Computed values

Compound & Space group & System & Theory & Remark & Change in volume [%] \\
\hline
Cs2NiTeO6 & P-3m1 & at 8 GPa & HSE06 & - & -16.00 \\
Cd$_{2}$Sn$_{2}$ZnSe$_{5}$ & R3m, #160 & P = 1.5 GPa & r2SCAN & - & -2.197 \\
HfFe$_{4}$Al$_{8}$ & I4/mmm, #139 & P = 2.5 GPa & PBEsol & - & -1.635 \\
Mn$_{2}$Fe$_{2}$Ni$_{3}$ & R3m, #160 & P = 15 GPa & PBEsol & - & -5.757 \\
Ti$_{6}$In$_{2}$N & P$\bar{3}$m1, #164 & P = 3 GPa & r2SCAN & - & -2.238 \\
tungsten diselenide (WSe$_{2}$) & P$\bar{6}$m2, #187 & P = 4 GPa & HSE06+D3 & - & -7.475 \\
Y$_{2}$Sc$_{2}$O & P4/mmm, #123 & P = 4 GPa & r2SCAN & - & -5.281 \\
FeCo$_{2}$PtN & P4/mmm, #123 & P = 3 GPa & PBEsol & - & -1.122 \\
PbHg$_{4}$S$_{5}$ & I4/mmm, #139 & P = 0.5 GPa & r2SCAN & - & -0.733 \\
CdI2-type silicon disulfide & - & P = 8 GPa & HSE06+D3 & - & -14.55 \\
CaBi$_{2}$TiO$_{6}$ & R3, #146 & P = 4 GPa & HSE06 & - & -4.735 \\
Fe$_{3}$GeO$_{4}$ & I$\bar{4}$2m, #121 & P = 3 GPa & r2SCAN & not the ground state & -2.044 \\
Mo$_{2}$V$_{2}$C$_{3}$ & R3m, #160 & P = 16 GPa & r2SCAN & - & -4.782 \\
SnZnSe$_{2}$ & P3m1, #156 & P = 2 GPa & r2SCAN+D3(BJ) & - & -5.957 \\
Yb2O2S & P-3m1 & at 6 GPa & HSE06 & - & -3.889 \\
D022 NbPd3 & I4/mmm & at 4 GPa & r2SCAN & - & -1.736 \\
In4Ga2Te3Se3 & P3m1 & at 8 GPa & HSE06+D3 & - & -17.71 \\
CoPtPdSi$_{3}$ & P4mm, #99 & P = 20 GPa & r2SCAN & - & -7.930 \\
Fe2Pd9Bi & I4/mmm & at 2.5 GPa & PBEsol & not the ground state & -1.321 \\
Si$_{7}$Ge$_{2}$Sn$_{5}$ & R3m, #160 & P = 4 GPa & r2SCAN & - & -5.130 \\
C$_{40}$H$_{60}$N$_{2}$O$_{6}$ & P$\bar{1}$, #2 & P = 1 GPa & rVV10 & doubtful & -5.886 \\
La$_{2}$Cr$_{2}$CSi$_{2}$ & I4/mmm, #139 & P = 2 GPa & r2SCAN & - & -4.204 \\
GeSb$_{6}$S$_{10}$ & R$\bar{3}$m, #166 & P = 0.5 GPa & r2SCAN+rVV10 & - & -1.335 \\
NbMoN$_{2}$ & R$\bar{3}$m, #166 & P = 6 GPa & r2SCAN & - & -1.732 \\
Ti$_{5}$Se$_{4}$ & I4/m, #87 & P = 5 GPa & r2SCAN & - & -4.822 \\
chromium titanium aluminum carbide (TiCr$_{2}$AlC$_{2}$) & P6$_{3}$/mmc, #194 & P = 20 GPa & PBEsol & - & -8.257 \\
chalcopyrite silver aluminium sulfide & - & P = 2 GPa & HSE06 & - & -2.828 \\
Al2SSe2 & I41md & at 2 GPa & HSE06 & - & -6.120 \\
Al$_{6}$Se$_{5}$S & P3m1, #156 & P = 2 GPa & HSE06+D3 & - & -6.834 \\
CsRb3Pd2H8 & P-4 & at 2 GPa & HSE06 & - & -11.28 \\
MnCo3Pt2Ni2 & P-4m2 & at 4 GPa & r2SCAN & - & -1.829 \\
Bi$_{2}$OS$_{2}$ & P4/nmm, #129 & P = 2 GPa & HSE06+D3 & - & -2.856 \\